r²SCAN run on inverse spinel Zn2SnO4 [Imma] finished: averaged Zn self-IFC = 149 N/m, averaged Sn self-IFC = 437 N/m, averaged O self-IFC = 203 N/m
r2SCAN+U run on InMoO4 [C2/c] finished: averaged In self-IFC = 205 N/m, averaged Mo self-IFC = 546 N/m, averaged O self-IFC = 219 N/m
r²SCAN run on tellurium dioxide (TeO2) [Fdd2] finished: averaged Te self-IFC = 402 N/m, averaged O self-IFC = 203 N/m
r²SCAN run on Mn3Sn2 [Pnma] finished: averaged Mn self-IFC = 103 N/m, averaged Sn self-IFC = 108 N/m
r2SCAN+rVV10 run on Ba2ZnSbAs [P2_1/m] finished: averaged Ba self-IFC = 60 N/m, averaged Zn self-IFC = 84 N/m, averaged Sb self-IFC = 68 N/m, averaged As self-IFC = 104 N/m
r2SCAN+rVV10 run on AsSBr [P21/c] finished: averaged As self-IFC = 160 N/m, averaged S self-IFC = 136 N/m, averaged Br self-IFC = 60 N/m
r²SCAN run on Bi2CrO6 [Aea2] finished: averaged Bi self-IFC = 144 N/m, averaged Cr self-IFC = 911 N/m, averaged O self-IFC = 197 N/m
r2SCAN+U run on Sr3NiScO6 [C2/c] finished: averaged Sr self-IFC = 129 N/m, averaged Ni self-IFC = 366 N/m, averaged Sc self-IFC = 271 N/m, averaged O self-IFC = 151 N/m
r²SCAN run on Mg6Cu16Si7-type Zr6Ni16Ge7 finished: averaged Zr self-IFC = 153 N/m, averaged Ni self-IFC = 136 N/m, averaged Ge self-IFC = 189 N/m
r2SCAN+U run on ZnMnCr2F8 [C2/m] finished: averaged Zn self-IFC = 165 N/m, averaged Mn self-IFC = 157 N/m, averaged Cr self-IFC = 240 N/m, averaged F self-IFC = 106 N/m
r²SCAN run on NbCrSi [P-62m] finished: averaged Nb self-IFC = 193 N/m, averaged Cr self-IFC = 188 N/m, averaged Si self-IFC = 218 N/m
r2SCAN+rVV10 run on C6H6LiNO4 [P2_1/c] finished: averaged Li self-IFC = 83 N/m, averaged C self-IFC = 815 N/m, averaged O self-IFC = 425 N/m, averaged N self-IFC = 812 N/m, averaged H self-IFC = 239 N/m
r2SCAN+U run on CaCrO(PO4) [C2/c] finished: averaged Ca self-IFC = 129 N/m, averaged Cr self-IFC = 367 N/m, averaged P self-IFC = 971 N/m, averaged O self-IFC = 318 N/m
r2SCAN+U+rVV10 run on CdI2-type manganese(II) iodide finished: averaged Mn self-IFC = 58 N/m, averaged I self-IFC = 58 N/m
r²SCAN run on Zn3MnSe4 [I-42m] finished: averaged Zn self-IFC = 95 N/m, averaged Mn self-IFC = 106 N/m, averaged Se self-IFC = 132 N/m
r²SCAN run on Zr4Pd2N [Fd-3m] finished: averaged Zr self-IFC = 161 N/m, averaged Pd self-IFC = 91 N/m, averaged N self-IFC = 154 N/m
r2SCAN+rVV10 run on sodium tricyanomelaminate trihydrate (C6H6N9Na3O3) [P-62c] finished: averaged Na self-IFC = 55 N/m, averaged C self-IFC = 880 N/m, averaged O self-IFC = 534 N/m, averaged N self-IFC = 609 N/m, averaged H self-IFC = 260 N/m
r²SCAN run on YNiSb [F-43m] finished: averaged Y self-IFC = 148 N/m, averaged Ni self-IFC = 87 N/m, averaged Sb self-IFC = 142 N/m
r2SCAN+U run on MnCr2TeO8 [Cmmm] finished: averaged Mn self-IFC = 423 N/m, averaged Cr self-IFC = 358 N/m, averaged Te self-IFC = 688 N/m, averaged O self-IFC = 259 N/m
r²SCAN run on perovskite cesium calcium hydride [Pm-3m] finished: averaged Cs self-IFC = 33 N/m, averaged Ca self-IFC = 88 N/m, averaged H self-IFC = 35 N/m
r²SCAN run on Sc4Rh7Ge6 [Im-3m] finished: averaged Sc self-IFC = 91 N/m, averaged Rh self-IFC = 190 N/m, averaged Ge self-IFC = 170 N/m
r²SCAN run on Ni7Zn6Ge2 [Fd-3m] finished: averaged Ni self-IFC = 118 N/m, averaged Zn self-IFC = 134 N/m, averaged Ge self-IFC = 121 N/m
r²SCAN run on BiGaCr2S6 [P2_1/m] finished: averaged Bi self-IFC = 122 N/m, averaged Ga self-IFC = 181 N/m, averaged Cr self-IFC = 180 N/m, averaged S self-IFC = 137 N/m
r2SCAN+U+rVV10 run on cobalt(II) tetrafluoroborate (Co(BF4)2) [C2/c] finished: averaged Co self-IFC = 193 N/m, averaged B self-IFC = 590 N/m, averaged F self-IFC = 236 N/m